Calculated properties

MAX-phase Hf₂GeC; r²SCAN; shear modulus of elasticity 103 GPa; modulus of elasticity 257 GPa